Computed values

Formula, Space group, Method, Density of states at the Fermi level [per eV per atom]
CuSc3Se, C2/m, r²SCAN, 0.50